Computed values

Compound	Symmetry	Case	Functional	Average distance from the impurity site to the 8 nearest atoms [Å]	Relative change in volume per atom [%]
Pb2F2ClBr	P4mm	O substituting for Cl, 1 in 4	DFT-PBE	2.907	2.130
MnP-type NiSi	-	Sn incorporated on the Si sublattice, substituted fraction x = 1/16	DFT-PBE	2.589	2.610
Heusler LiAg$_2$Sn	Fm$\bar{3}$m	Cd incorporated on the Ag sublattice, 25% Cd doping	DFT-PBE	2.994	4.816